| Formula | System | Method | Remark | Quadrupole coupling C_Q of ⁶⁷Zn [MHz] |
|---|---|---|---|---|
| amorphous InGaZnO4 (cooled at 270 K/ps) | Zn atom (bonded to 4 O; 3.54 Å from the defect) at interstitial H (charge -1; as H on metal; nearest metals Ga at 1.6 Å, Ga at 2.0 Å, In at 2.6 Å, Zn at 3.5 Å and Zn at 3.5 Å) | HSE06 on r2SCAN geometries | such values missed their lab check; a learned potential made the glass; usually not the lowest form at this charge | 16.6 |